{"compound": "amorphous InGaZnO4 of low density (4.75 g/cm³)", "system": "O atom (bonded to 1 In, 1 Ga and 1 Zn; to 1 In, 1 Ga and 2 Zn without the defect; 2.56 Å from the defect) at an O vacancy (charge +2; the missing O was bonded to 1 In, 1 Ga and 1 Zn; nearest metals Zn at 2.3 Å, In at 3.3 Å, Ga at 3.3 Å and In at 3.6 Å)", "method": "r2SCAN meta-GGA", "remark": "not checked against measurements; a learned potential made the glass; without the cell's charged background, about 0.2 eV higher per unit of positive charge; with the core hole its sign may differ", "O 1s BE shift (initial state only) vs. mean O BE of the defect-free film [eV]": -0.16, "O 1s binding energy shift in the initial-state approximation, relative to the same atom without the defect [eV]": 0.17}
{"compound": "bare (001) surface of monoclinic HfO2", "system": "surface O atom (bonded to 2 Hf, and to Si of the adsorbate; 0.1 Å above the adsorbate-free surface's top heavy atom) beside reacted SiH4 (split into SiH3 (on Hf and O) and H (on Hf)), coverage 0.95 per nm²", "method": "r2SCAN on r2SCAN+rVV10 geometries", "remark": "the surface is metastable, as it has a lower form; other products may be lower", "ground-state QTAIM charge of O [e]": -1.51, "Bader charge of O with the core hole (hole charge included) [e]": -0.88}
{"compound": "wurtzite ZnO alloyed with Mg at 25% of cation sites, with Mg filling contiguous (0001) planes in turn", "system": "stress-free, Zn36Mg12O48 cell", "method": "HSE06 hybrid DFT", "remark": "the same calculation in r2SCAN+rVV10 missed its lab check", "high-frequency dielectric constant perpendicular to the c axis": 3.46, "extraordinary component of the high-frequency dielectric tensor, E ∥ c": 3.45}
{"compound": "the reaction cyclo[C(C)CHCHCHCH]* + O* → cyclo[C(C)CCHCHCH]* + OH* on Ru(0001)", "method": "rev-vdW-DF2", "remark": "this method missed its lab check", "barrier height from the separately adsorbed reactants [eV]": 1.82}
{"compound": "a-SiO2 (4.1 OH/nm²)", "system": "reaction [C4H7O2]* + Mo(CO)6 → [C4H7O2]Mo(CO)5* + CO at a full inhibitor layer of butanoic acid (bound by nPrCOOH + OH* → C4H7O2* + H2O; 3.4 per nm²), less one molecule per cell,, 1.45 nm² cell, gas at 10 Pa", "method": "transition-state theory on HSE06-D3(BJ)//r2SCAN+rVV10", "remark": "not checked against measurements; a higher saddle may lie on the way; an unconfirmed saddle; one patch of a glass that a learned potential made; the slab has a lower form; with estimated vibrations", "Arrhenius parameter E_a for the rate constant from the adsorbed state at 250 °C [eV]": 1.30, "common logarithm of the forward reaction rate coefficient (per second, from the adsorbed state) at 250 °C": 0.5, "log10 of the rate constant of the reverse reaction in s⁻¹ at 250 °C": 10.5, "log10 of the reactive uptake coefficient at 250 °C": -9.7}
{"compound": "Si (silicon)", "space_group": "Fd-3m", "system": "knocked-on silicon atom, bonded to 4 Si, 144-atom cell at 0 K, kicked along [-0.17 -0.23 1], 39° from pointing at a bonded neighbour, on a line that passes 1.5 Å from the Si atom 1.8 Å ahead, one trajectory after a recoil of 20.6 eV", "method": "PBEsol on r2SCAN geometries", "remark": "not checked against measurements", "highest potential energy of any trajectory frame, referenced to the ideal crystal [eV]": 14.75}
{"compound": "V_Mo on the bcc Mo(110) surface", "system": "ideal cut", "method": "PBEsol + transition-state theory with r2SCAN vibrations", "remark": "the same calculation in r2SCAN missed its lab check on pure metals' adatoms", "log10 of the single-defect diffusivity in the [001] direction in cm² s⁻¹ at 300 °C": -12.7, "log10 of the mass-transfer surface diffusivity δ_s·D_s in cm^3/s along [001] at 100 °C": -47.0, "log10 of the mass-transfer surface diffusivity δ_s·D_s in cm^3/s along [001] at 300 °C": -33.6, "log10 of the mass-transfer surface diffusivity δ_s·D_s in cm^3/s along [001] at 400 °C": -29.9}
{"compound": "adsorbate-free β-Si3N4(0001)", "system": "C atom (bonded to 3 H and C) of intact adsorbed EtSH, coverage 0.67 per nm²", "method": "PBEsol ΔSCF on r2SCAN+rVV10 geometries", "remark": "its lab check passed, but had no case like this; the surface is metastable, as it has a lower form; at best metastable, as a reacted form is lower", "C 1s XPS binding energy referred to the vacuum level of the surface before adsorption and calibrated to a single measured peak [eV]": 290.90}
{"compound": "initially bare wurtzite ZnO(10-10), after replacing 1.5 O per nm² by 2 F each", "system": "reaction O(surface) + F2(g) → 2 F(surface) + 1/2 O2(g), 1.34 nm² cell", "method": "rev-vdW-DF2//r2SCAN+rVV10", "remark": "not checked against measurements", "cumulative average reaction energy up to this coverage, starting from zero [eV]": -4.50}